Computed values

the aqueous cleavage of the Ge-O bond of GeH2(GeH3)-OH (a cluster model of germanium) by HF with H3O⁺, 3 further explicit waters, etchant at 1 mol/L, its parts already together, associative path by r²SCAN-D4/SMD//B3LYP-D4 (remark: this method missed its lab check) -> G(reactant complex) − G(separated reactants) at 25 °C 17.6 kJ/mol, free energy of the product complex with respect to the isolated reactants at 25 °C 2.7 kJ/mol
reaction in which the F⁻ anion, accompanied by the NH4⁺ cation, splits the Si–O bond of Si(OSiH3)(CH3)2–OSiH3 (a cluster model of a low-dielectric-constant organosilicate) in water, associative mechanism, 3 additional explicit waters, preformed etchant complex at 1 mol/L by PBE0-D3(BJ)/SMD//B3LYP-D4 (remark: this method missed its lab check) -> G(reactant complex) − G(separated reactants) at 25 °C 33.5 kJ/mol, Gibbs free energy of the first transition state (Si-F bond formation) relative to the separated reactants at 25 °C 70.2 kJ/mol, free energy of the adduct intermediate relative to the isolated reactants at 25 °C 68.4 kJ/mol, ΔG of TS2 vs. separated reactants (Si–O cleavage, 25 °C) 80.8 kJ/mol, free energy of the product complex with respect to the isolated reactants at 25 °C 51.3 kJ/mol
cleavage of the Ge–O bond by aqueous OH⁻ in the Ge(OH)-OGeOH cluster model of GeO, 3 additional explicit water molecules, 1 M etchant, associative mechanism by r²SCAN-D4/SMD//B3LYP-D4 (remark: this method missed its lab check) -> G(reactant complex) − G(separated reactants) at 25 °C 7.1 kJ/mol, activation free energy ΔG‡ from the isolated reactants to TS1 at 25 °C (H transfer with formation of the Ge-O bond) 7.6 kJ/mol, Gibbs energy change from the separated reactants to the first intermediate (adduct) at 25 °C -60.2 kJ/mol, Gibbs energy ΔG at 25 °C of transition state 2 (2 hydrogen transfers) referenced to infinitely separated reactants -13.0 kJ/mol, Gibbs free energy of the second intermediate (adduct) relative to the separated reactants at 25 °C -19.7 kJ/mol, G(TS3, Ge-O breaking) − ΣG(isolated reactants) at 25 °C 9.7 kJ/mol
Ti–N bond cleavage in TiF3-NH2 (a cluster model of an oxidized titanium nitride surface) by HF2⁻ in aqueous solution, 3 extra explicit H2O, [etchant] = 1 M, incoming ligand coordinates to the metal first by LC-ωPBE-D3(BJ)/SMD//B3LYP-D4 (remark: this method missed its lab check; includes the metal's uptake of water; the metal may hold too few waters) -> G(reactant complex) − G(separated reactants) at 25 °C -94.2 kJ/mol, Gibbs free energy of the first transition state (Ti-F bond formation) relative to the separated reactants at 25 °C -58.5 kJ/mol, ΔG of the intermediate vs. separated reactants (bond intact, new ligand other than H2O on the metal, 25 °C) -118.6 kJ/mol, ΔG of TS2 vs. separated reactants (Ti–N cleavage, 25 °C) -67.8 kJ/mol, free energy of the product complex with respect to the isolated reactants at 25 °C -144.6 kJ/mol
Si–Si oxidation by ClO⁻(aq) in silicon modeled as the Si(SiH3)(OH)2-SiH3 cluster, microsolvated by 3 additional waters, 1 mol/L etchant, concerted oxidation by PBE0-D3(BJ)/SMD//B3LYP-D4 (remark: this method missed its lab check) -> G(reactant complex) − G(separated reactants) at 25 °C 4.6 kJ/mol, Gibbs energy of the transition state relative to the separated reactants (2 Si-O bonds form, Si-Si breaks and O-Cl breaks, 25 °C) 45.9 kJ/mol, free energy of the product complex with respect to the isolated reactants at 25 °C -495.1 kJ/mol
oxidative attack of aqueous H2O2, accompanied by the F⁻ ion, on the Si–Ge bond of the SiGe model cluster SiH2(OH)-GeH3, 3 extra explicit H2O, preassociated etchant at 1 mol/L, multistep oxidation by ωB97M-V/C-PCM//B3LYP-D4 (remark: this method missed its lab check) -> G(reactant complex) − G(separated reactants) at 25 °C 16.7 kJ/mol, activation free energy ΔG‡ from the isolated reactants to TS1 at 25 °C (H transfer with formation of the Si-O bond) 45.8 kJ/mol, Gibbs energy change from the separated reactants to the first intermediate (adduct) at 25 °C 34.2 kJ/mol, Gibbs energy ΔG at 25 °C of transition state 2 (2 hydrogen transfers) referenced to infinitely separated reactants 53.1 kJ/mol, Gibbs free energy of the second intermediate (adduct) relative to the separated reactants at 25 °C 40.0 kJ/mol, third-transition-state Gibbs energy measured from the separated reactants, for formation of the Ge-O bond, breaking of the Si-Ge and O-O bonds and transfer of H, 25 °C 59.6 kJ/mol
the aqueous cleavage of the Si-O bond of Si(OH)2F-OSi(OH)3 (a cluster model of SiO2) by HF2⁻, 4 further explicit waters, etchant at 1 mol/L, associative path by r²SCAN-D4/SMD//B3LYP-D4 (remark: this method missed its lab check) -> G(reactant complex) − G(separated reactants) at 25 °C -22.3 kJ/mol, activation free energy ΔG‡ from the isolated reactants to TS1 at 25 °C (H transfer with formation of the Si-F bond) 6.7 kJ/mol, free energy of the adduct intermediate relative to the isolated reactants at 25 °C -7.7 kJ/mol, free energy of the product complex with respect to the isolated reactants at 25 °C -22.1 kJ/mol
the aqueous cleavage of the Si-Ge bond of Si(OH)3-Ge(GeH3)3 (a cluster model of SiGe) by water, 3 further explicit waters, in pure water, associative path by r²SCAN-D4/SMD//B3LYP-D4 (remark: this method missed its lab check) -> G(reactant complex) − G(separated reactants) at 25 °C -2.3 kJ/mol, Gibbs free energy of the first transition state (Si-O bond formation) relative to the separated reactants at 25 °C 53.5 kJ/mol, Gibbs energy change from the separated reactants to the first intermediate (adduct) at 25 °C 46.1 kJ/mol, ΔG of TS2 vs. separated reactants (Si–Ge cleavage, 25 °C) 54.8 kJ/mol, Gibbs free energy change at 25 °C from the separated reactants to the second intermediate, with the bond broken and a new group bonded to the central atom 28.9 kJ/mol, G_rel of the 3rd TS (H transfer, T = 25 °C, zero at separated reactants) 51.1 kJ/mol
the aqueous cleavage of the Si-O bond of Si(CH3)(OH)2-OSiH3 (a cluster model of a low-k organosilicate) by HF2⁻, 1 further explicit water, etchant at 1 mol/L, associative path by DLPNO-CCSD(T)/CBS//B3LYP-D4 plus ωB97M-V/SMD solvation (remark: this method missed its lab check; with so few waters the separated reactants lie too high, so the etchant seems too reactive) -> G(reactant complex) − G(separated reactants) at 25 °C 11.4 kJ/mol, Gibbs free energy of the first transition state (Si-F bond formation) relative to the separated reactants at 25 °C 56.2 kJ/mol, free energy of the adduct intermediate relative to the isolated reactants at 25 °C 41.9 kJ/mol, Gibbs free energy of TS2 (Si–O bond cleavage with H transfer) relative to the separated reactants at 25 °C 56.1 kJ/mol, free energy of the product complex with respect to the isolated reactants at 25 °C 7.6 kJ/mol
the aqueous cleavage of the Si-O bond of Si(OH)2F-OH by two HF, 3 further explicit waters, etchant at 1 mol/L, its parts already together, associative path by DLPNO-CCSD(T)/CBS//B3LYP-D4 plus ωB97M-V/SMD solvation (remark: this method missed its lab check) -> G(reactant complex) − G(separated reactants) at 25 °C 21.9 kJ/mol, first transition-state Gibbs energy referenced to infinitely separated reactants (silicon–fluorine bond formation and 4 hydrogen transfers, 25 °C) 54.0 kJ/mol, free energy of the adduct intermediate relative to the isolated reactants at 25 °C 15.2 kJ/mol, ΔG of TS2 vs. separated reactants (Si–O cleavage, 25 °C) 24.6 kJ/mol, free energy of the product complex with respect to the isolated reactants at 25 °C -7.2 kJ/mol
wet-etch step in which HF and H3O⁺ cleave the Si-O bond of Si(CH2CH2CF3)(OH)2-OSiH3, a cluster representing a low-κ film or a silane monolayer, in aqueous solution, associative mechanism, 3 additional explicit waters, preformed etchant complex at 1 mol/L by PBE0-D3(BJ)/SMD//B3LYP-D4 (remark: this method missed its lab check) -> G(reactant complex) − G(separated reactants) at 25 °C 21.1 kJ/mol, first transition-state Gibbs energy referenced to infinitely separated reactants (silicon–fluorine bond formation and 3 hydrogen transfers, 25 °C) 75.3 kJ/mol, Gibbs energy change from the separated reactants to the first intermediate (adduct) at 25 °C 37.8 kJ/mol, Gibbs free energy of the second transition state (H transfer) relative to the separated reactants at 25 °C 59.9 kJ/mol, Gibbs free energy of the second intermediate (adduct) relative to the separated reactants at 25 °C 54.1 kJ/mol, Gibbs energy ΔG at 25 °C of the third intermediate (an adduct) referenced to infinitely separated reactants 50.8 kJ/mol
Ge–Ge oxidation by H2SO5(aq) in the GeH(GeH3)2-GeH3 cluster model of Ge, extra explicit H2O: 3, etchant: 1 M and preassociated, oxidation: single-step by ωB97M-V/C-PCM//B3LYP-D4 (remark: this method missed its lab check) -> G(reactant complex) − G(separated reactants) at 25 °C 38.9 kJ/mol, free energy of the product complex with respect to the isolated reactants at 25 °C -338.6 kJ/mol